Simulation summary

r2SCAN+D4+SOC gives tetragonal MgAt2 (space group P4_2/nmc) a V/N of 44.4 Å3/atom. r2SCAN gives Er2SbO2 (space group I4/mmm) (on the lattice of La2SbO2) an average DOS within approximately ±0.2 eV of the Fermi level of 2.113 states/eV per atom, a spin polarization ratio near the Fermi energy of -93.21 % and a largest on-site spin moment of 2.876 μB. LDA predicts that tetragonal CuHg2BS4 (space group I-4) has an electron effective mass m* of 0.08 m_0. PBEsol+DMFT gives Ti2CGe MAX phase (space group P63/mmc) a maximum long-time d-shell magnetic moment in the paramagnetic phase of 0.047 μB, a maximum short-time (τ = 0) d-shell moment of 1.563 μB and a quasi-particle mass in units of the bare band mass of 1.104. In the lab, unstrained SiC (4H, P63mc) shows a band gap of 3.23 eV (300 K). HSEsol gives 27R-silicon carbide (-1.6% (0001) biaxial strain) a calculated bandgap of 2.79 eV. mBEEF gives trigonal MgCd2S2Te (space group P3m1) (under 6 GPa pressure) a calculated smallest valence-to-conduction band gap at the same k-point of 0.887 eV. DSH predicts that orthorhombic GaAl2As3 (space group Imm2) has a calculated bandgap of 2.16 eV. PET-OMat-S (machine-learned potential) predicts that monoclinic Zn2Ga2Sn2Bi5Sb (space group C2) has a V/N of 34.9 Å3/atom. r2SCAN+SOC gives hexagonal ordered Sc2In0.5Al0.5 (space group P-6m2) ([0001]–[1-100] shear strain: +1.5%) an average DOS within approximately ±0.2 eV of the Fermi level of 1.258 states/eV per atom, a strain-induced change in total energy of 0.775 meV per atom and a τ of 0.751 GPa. PBEsol gives BaSr3Mg2As4 (space group Cm) a formation energy per atom of -1.06 eV per atom. r2SCAN gives monoclinic Ca3Cd2As4 (space group C2/m) a V/N of 24.2 Å3/atom. LDA gives AgCaScF6 (space group P3) a V/N of 11.0 Å3/atom.